First-principles data

Calculations on the dissociation of Rh(CH2CHCH2)3* into Rh(CH2CHCH2)2* and CH2CHCH2* on the Rh(211) surface precovered with CH2CHCH2 at 2.2 nm⁻² (slab cell with a surface area of 1.78 nm²) with harmonic transition-state theory on RPBE//rev-vdW-DF2 (remark: no saddle, as the path falls straight to the products; may be too fast, as any rise to the separated fragments isn't counted; the reactant is unbound in this method, so this means little) yield a log10(kf/s⁻¹) at 200 °C of 10.8, a log10(kf/s⁻¹) at 300 °C of 11.2 and a log10(kf/s⁻¹) at 400 °C of 11.4.
With harmonic transition-state theory on r²SCAN+rVV10//rev-vdW-DF2, we obtain for formation of cyclo[C(CH2CH3)(Si)CHCHCHCH]* and H* from cyclo[C(CH2CH3)(SiH)CHCHCHCH]* on the CoSi2(110) facet with Co/Si termination (remark: the same calculation in rev-vdW-DF2 missed its lab check on barriers) a log10(kf/s⁻¹) at 200 °C of 10.0, a log10(kf/s⁻¹) at 300 °C of 10.8, a log10(kf/s⁻¹) at 400 °C of 11.5 and a log10(k_rev/s⁻¹) at 300 °C, per site at unit coverages of 7.3.
With harmonic transition-state theory on rev-vdW-DF2, we obtain for the reaction Ir(EtCp)(cod)* + O* → Ir(cyclo[CCH2CH2CHCHCH2CH2CH])(EtCp)* + OH* on Ir(100) (cod: 1,5-cyclooctadiene) (remark: this method missed its lab check on barriers; a lower minimum lies just before the saddle) a base-10 logarithm of the per-site forward rate constant in s⁻¹ at 200 °C and unit coverages of -5.8, a base-10 logarithm of the per-site forward rate constant in s⁻¹ at 300 °C and unit coverages of -2.5 and a base-10 logarithm of the per-site forward rate constant in s⁻¹ at 400 °C and unit coverages of -0.2.
Calculations on the reaction iPr-amd* → CH3CH(CH3)NC(CH3)NC(CH3)CH3* + H* on Al/Cu-terminated θ-CuAl2(101) (iPr-amd: N,N'-diisopropylacetamidinate) with harmonic transition-state theory on rev-vdW-DF2 (remark: this method missed its lab check on barriers; the barrier may be too low, as DFT didn't follow the whole path) yield a log10(kf/s⁻¹) at 200 °C of -0.4, a log10(kf/s⁻¹) at 300 °C of 1.8, a log10(kf/s⁻¹) at 400 °C of 3.5 and a log10(k_rev/s⁻¹) at 300 °C, per site at unit coverages of 4.1.
Calculations on the elementary step CH2C(C)CH2* → CH2C(C)CH* + H* at the Al/Ru-terminated (110) surface of RuAl with harmonic transition-state theory on RPBE//rev-vdW-DF2 yield a log10(kf/s⁻¹) at 200 °C of 6.4, a log10(kf/s⁻¹) at 300 °C of 7.5, a log10(kf/s⁻¹) at 400 °C of 8.4 and a log10(k_rev/s⁻¹) at 300 °C, per site at unit coverages of 6.9.
With harmonic transition-state theory on optB88-vdW//rev-vdW-DF2, we obtain for the reaction MoH2(EtCp)2* → MoH(EtCp)2* + H* on Mo(110) precovered with 1.7 (EtCp) per nm² (1.75 nm² cell) (remark: the same calculation in rev-vdW-DF2 missed its lab check on clean surfaces' barriers; an adsorbate's ring lies on the surface, and has nearly left its metal; may be too fast, as any rise to the separated fragments isn't counted) a log10(kf/s⁻¹) at 200 °C of 11.2, a log10(kf/s⁻¹) at 300 °C of 11.6 and a log10(kf/s⁻¹) at 400 °C of 11.8.
With harmonic transition-state theory on rev-vdW-DF2, we obtain for the RuO4* → RuO3* + O* reaction on CH3-precovered (7.2 CH3/nm²) RuSi(110) of CsCl type with Ru/Si termination (slab cell with a surface area of 0.97 nm²) (remark: this method missed its lab check on clean surfaces' barriers; the surface itself rearranges; an adsorbed state may be short-lived; no saddle, and the path may rise further; may be too fast, as any rise to the separated fragments isn't counted) a log10(kf/s⁻¹) at 200 °C of 9.0, a log10(kf/s⁻¹) at 300 °C of 9.6 and a log10(kf/s⁻¹) at 400 °C of 10.0.
With harmonic transition-state theory on optB88-vdW//rev-vdW-DF2, we obtain for the reaction Mo(NH3)I2* → MoI2* + NH3* on Mo/N-terminated β-Mo2N(001) (remark: the same calculation in rev-vdW-DF2 missed its lab check on barriers; the barrier may be far too high, as the path may not begin at the reactant's lowest pose) a log10(kf/s⁻¹) at 200 °C of 6.0, a log10(kf/s⁻¹) at 300 °C of 7.3 and a log10(kf/s⁻¹) at 400 °C of 8.2.
With harmonic transition-state theory on rev-vdW-DF2, we obtain for the SiBrCl2* → SiBrCl* + Cl* step on ZrSi2(021) with Si termination and axes c < a < b (remark: this method missed its lab check on barriers; the barrier may be too low, as DFT didn't follow the whole path) a log10(kf/s⁻¹) at 200 °C of 10.2, a log10(kf/s⁻¹) at 300 °C of 10.6, a log10(kf/s⁻¹) at 400 °C of 10.9 and a log10(k_rev/s⁻¹) at 300 °C, per site at unit coverages of 4.5.
Calculations on the reaction Zr(CH3CH(CH2)CH3)CpCl2* + H* → ZrCpCl2* + CH3CH(CH3)CH3* on Al-terminated D023-ZrAl3(110) with harmonic transition-state theory on r²SCAN+rVV10//rev-vdW-DF2 (remark: the same calculation in rev-vdW-DF2 missed its lab check on barriers) yield a base-10 logarithm of the per-site forward rate constant in s⁻¹ at 200 °C and unit coverages of 5.4, a base-10 logarithm of the per-site forward rate constant in s⁻¹ at 300 °C and unit coverages of 6.8, a base-10 logarithm of the per-site forward rate constant in s⁻¹ at 400 °C and unit coverages of 7.7 and a log10(k_rev/s⁻¹) at 300 °C, per site at unit coverages of -2.8.
With harmonic transition-state theory on rev-vdW-DF2, we obtain for the reaction NiCp(NO)* → Ni(cyclo[CCHCHCHCH])(NO)* + H* on Si-terminated NiSi2(111) precovered with 7.8 Cl per nm² (slab cell with a surface area of 1.15 nm²) (remark: this method missed its lab check on clean surfaces' barriers; an adsorbed state may be short-lived; the surface itself rearranges; the layer rearranges into a higher form than its reference, and a lower one may exist; may be too fast, as any rise to the separated fragments isn't counted) a log10(kf/s⁻¹) at 200 °C of -11.0, a log10(kf/s⁻¹) at 300 °C of -7.0 and a log10(kf/s⁻¹) at 400 °C of -4.2.
With harmonic transition-state theory on optB88-vdW//rev-vdW-DF2, we obtain for the reaction Hf(N(CH3)2)2(NH3)(Cp)* → Hf(N(CH3)2)2(Cp)* + NH3* on Hf/N-terminated HfN(100) (remark: the same calculation in rev-vdW-DF2 missed its lab check on barriers) a log10(kf/s⁻¹) at 200 °C of 11.8, a log10(kf/s⁻¹) at 300 °C of 12.2, a log10(kf/s⁻¹) at 400 °C of 12.6 and a log10(k_rev/s⁻¹) at 300 °C, per site at unit coverages of 2.9.
With harmonic transition-state theory on rev-vdW-DF2, we obtain for the reaction Ru(EtCp)(dmpd)* → Ru(cyclo[C(CH2CH3)CCHCHCH])(dmpd)* + H* on Ru(10-15) precovered with 5.9 CO per nm² (1.69 nm² cell, dmpd: 2,4-dimethylpentadienyl) (remark: this method missed its lab check on clean surfaces' barriers; the barrier may be too high, as the path starts above the reactants' lowest state; may be too fast, as any rise to the separated fragments isn't counted) a log10(kf/s⁻¹) at 200 °C of -2.4, a log10(kf/s⁻¹) at 300 °C of 0.4 and a log10(kf/s⁻¹) at 400 °C of 2.4.
Calculations on the surface reaction CH3C* → CH3* + C* on tetragonal MoSi2(110) with a mixed molybdenum/silicon termination with harmonic transition-state theory on optB88-vdW//rev-vdW-DF2 (remark: the same calculation in rev-vdW-DF2 missed its lab check on barriers) yield a log10(kf/s⁻¹) at 200 °C of -6.2, a log10(kf/s⁻¹) at 300 °C of -2.9, a log10(kf/s⁻¹) at 400 °C of -0.5 and a log10(k_rev/s⁻¹) at 300 °C, per site at unit coverages of 4.9.
Calculations on the reaction SiH4* → SiH3* + H* on Si-terminated NbSi2(10-12) precovered with 9.1 Cl per nm² (1.53 nm² cell) with harmonic transition-state theory on rev-vdW-DF2 (remark: this method missed its lab check on clean surfaces' barriers; the surface itself rearranges; an adsorbed state may be short-lived; the layer has a lower arrangement that the search missed; the layer rearranges into a higher form than its reference, and a lower one may exist; the search may have missed a lower arrangement of the layer; may include a further rebuilding of the surface; the barrier may be far too high, as the top wasn't joined to the reactant; no saddle, as the path falls straight to the products) yield a log10(kf/s⁻¹) at 200 °C of 6.5, a log10(kf/s⁻¹) at 300 °C of 7.1 and a log10(kf/s⁻¹) at 400 °C of 7.5.
With harmonic transition-state theory on RPBE//rev-vdW-DF2, we obtain for the elementary step Si3H8* → SiH3SiH2SiH2* + H* on the Si termination of TaSi2(10-12) at 9.2 nm⁻² Cl precoverage (slab cell with a surface area of 1.53 nm²) (remark: the surface itself rearranges; an adsorbed state may be short-lived; it may split as it lands; the layer has a lower arrangement that the search missed; the layer rearranges into a higher form than its reference, and a lower one may exist; may include a further rebuilding of the surface; the layer is metastable; getting through the layer probably has a higher barrier; the reactant is unbound in this method, so this means little) a log10(kf/s⁻¹) at 200 °C of -10.7, a log10(kf/s⁻¹) at 300 °C of -6.9 and a log10(kf/s⁻¹) at 400 °C of -4.3.